DFT results

crystal & symmetry & case & functional & result \\
\hline
Li$_4$MnVAs$_3$O$_{12}$ & P1 & - & DFT (PBEsol) & K$_0$ 75 GPa \\
C16H10HgN4O2 & P-1 & at 1 GPa & M06-SX & calculated lowest direct band-gap energy E$_{dir}$ 2.883 eV \\
Ni$_4$Cu$_3$Zn & I4/mmm & -0.8% biaxial strain in the (100) plane & DFT (PBEsol) & volume per atom 10.9 Å3/atom \\
chalcopyrite ZnSiAs$_2$ & I$\bar{4}$2d & +3.6% uniaxial strain along [001], other dimensions held & DFT (r2SCAN) & effective mass of electrons 0.08 m_0 \\